[r2SCAN] Ga(NH2)F2 [Cc, monoclinic]: net magnetic moment μ = 0.0 μB per atom
[r2SCAN] zirconium silicon sulfide [P4/nmm, tetragonal]: average surface energy γ_avg of the Wulff particle = 0.75 J/m², percentage area of the main crystallographic form in the equilibrium habit = 63 %, Wulff shape flatness = 3.69, particle elongation (Gibbs–Wulff construction) = 1, sphericity Ψ of the equilibrium particle shape = 0.71, nanoparticle formation energy (size 5 nm) = -1.222 eV/atom
[r2SCAN+rVV10] Ba2SrBeO4 [P2_1/m, monoclinic]: density ρ = 5.39 g/cm^3, energy above the convex hull of competing phases = 85 meV/atom, cohesive energy (E_coh) = 5.59 eV/atom
[HSE06] Bi2CdO4 [C2/m, monoclinic]: calculated E_g (direct) = 3.19 eV
[r2SCAN] (1 0 2)-oriented Ca3Mo2O9 surface [Pnma, orthorhombic] (remark: perhaps lowered by a distortion): surface energy σ = 0.5 J/m²
[r2SCAN] Li3Ti6B14 [R-3m, rhombohedral]: formation enthalpy = -0.9 eV/atom
[r2SCAN+rVV10] LiAl2O2N [Pnnm, orthorhombic]: density ρ = 2.93 g/cm^3, energy above the convex hull of competing phases = 33 meV/atom, cohesive energy (E_coh) = 5.80 eV/atom
[r2SCAN] MgCdAs4 [F222]: shear modulus μ = 21 GPa, E-modulus = 54 GPa
[r2SCAN+rVV10] CsBa4Ge5 [Cmcm, orthorhombic]: formation enthalpy = -0.6 eV/atom
[r2SCAN] Si2BP [I-42d], (211) surface (remark: may be polar): surface energy σ = 1.8 J/m²
[HSE06+D3] (NO2)7Pd(NO)(PF6)8 [Pm, monoclinic]: calculated energy gap = 3.1 eV
[r2SCAN] (0 0 1)-oriented Mg5Pd6Bi surface [P4/mmm, tetragonal]: E_ad (intact H2S, r2SCAN) = -0.18 eV